Simulation summary

C15 NbCo$_2$ by DFT-PBE (remark: doubtful) → net moment 0.15 μB per atom
K$_2$Bi$_2$Fe$_2$O$_7$ (P$\bar{3}$m1) by PBE+U → net moment 0.00 μB per atom
layered perovskite Sr2RuO4 (I4/mmm), +2% biaxial strain in the (100) plane by DFT-PBE (remark: doubtful) → net moment 0.04 μB per atom
NbCrAl (Amm2) by DFT-PBE → net moment 0.00 μB per atom